Computed values

WMo(0 0 1) surface (space group Imma), 4.5 Å thin film by DFT (PBEsol) (remark: doubtful) -> density of states within about 0.2 eV of the Fermi level 0.823 states/eV per atom